{"compound": "tetragonal SrCoNiSi2", "space_group": "I-4m2", "method": "r2SCAN", "log-log slope of magnetic moment versus volume": 0.81, "bulk modulus −V(∂P/∂V) [GPa]": 64.5}
{"compound": "orthorhombic V4Cr3Ni", "space_group": "Pmmm", "method": "r2SCAN", "log-log slope of magnetic moment versus volume": 3.61, "bulk modulus −V(∂P/∂V) [GPa]": 146}
{"compound": "cubic NdRh3B", "space_group": "Pm-3m", "method": "r2SCAN", "remark": "4f moments left out", "log-log slope of magnetic moment versus volume": 4.71, "bulk modulus −V(∂P/∂V) [GPa]": 185}
{"compound": "tetragonal CaYCo4Ge4", "space_group": "P4/mmm", "method": "r2SCAN", "log-log slope of magnetic moment versus volume": 7.09, "bulk modulus −V(∂P/∂V) [GPa]": 96.8}
{"compound": "Nb3WSe2S6", "space_group": "Imm2", "method": "r²SCAN+rVV10", "log-log slope of magnetic moment versus volume": 0.60, "bulk modulus −V(∂P/∂V) [GPa]": 36.4}
{"compound": "VZn8", "space_group": "I4/mmm", "method": "r2SCAN", "log-log slope of magnetic moment versus volume": 1.80, "bulk modulus −V(∂P/∂V) [GPa]": 94.2}
{"compound": "Sr4CrNb3O12", "space_group": "Im-3m", "method": "r²SCAN+U", "log-log slope of magnetic moment versus volume": 0.49, "bulk modulus −V(∂P/∂V) [GPa]": 182}
{"compound": "monoclinic LaMnZn11", "space_group": "C2/m", "method": "r2SCAN", "log-log slope of magnetic moment versus volume": 0.48, "bulk modulus −V(∂P/∂V) [GPa]": 85.6}
{"compound": "orthorhombic Ti3TaSn2", "space_group": "Cmmm", "method": "r2SCAN", "log-log slope of magnetic moment versus volume": 3.80, "bulk modulus −V(∂P/∂V) [GPa]": 129}
{"compound": "VCo2Ni", "space_group": "R-3m", "method": "r2SCAN", "log-log slope of magnetic moment versus volume": 3.80, "bulk modulus −V(∂P/∂V) [GPa]": 202}
{"compound": "tetragonal Sc4MgCu", "space_group": "P4/mmm", "method": "r2SCAN", "log-log slope of magnetic moment versus volume": -0.20, "bulk modulus −V(∂P/∂V) [GPa]": 59.5}
{"compound": "MnIn12", "space_group": "Im-3", "method": "r2SCAN", "log-log slope of magnetic moment versus volume": 0.35, "bulk modulus −V(∂P/∂V) [GPa]": 42.8}